{"compound": "α-In2Se3-type monolayer of In2S3 in its polar form", "system": "the polar form is taken with its fourfold metal below and sixfold above, doped by two symmetric gates, carriers at 300 K, atoms held fixed", "method": "PBEsol with spin-orbit coupling", "remark": "not checked against measurements; rough if the carriers fill a light pocket", "μ − E_VBM at an areal hole density of 10×10¹³ cm⁻² [meV]": -24, "μ − E_VBM at an areal hole density of 3×10¹³ cm⁻² [meV]": 19, "μ − E_VBM at an areal hole density of 1×10¹³ cm⁻² [meV]": 52, "EF − EC at n = 1×10¹³ cm⁻² [meV]": 87, "EF − EC at n = 3×10¹³ cm⁻² [meV]": 264}
{"compound": "NbOI2-type monolayer of NbOI2 in its polar form", "system": "doped by two symmetric gates, carriers at 300 K, atoms held fixed", "method": "PBEsol with spin-orbit coupling", "remark": "not checked against measurements; rough if the carriers fill a light pocket", "μ − E_VBM at an areal hole density of 10×10¹³ cm⁻² [meV]": -119, "μ − E_VBM at an areal hole density of 3×10¹³ cm⁻² [meV]": -33, "μ − E_VBM at an areal hole density of 1×10¹³ cm⁻² [meV]": 10, "EF − EC at n = 1×10¹³ cm⁻² [meV]": 63, "EF − EC at n = 3×10¹³ cm⁻² [meV]": 126}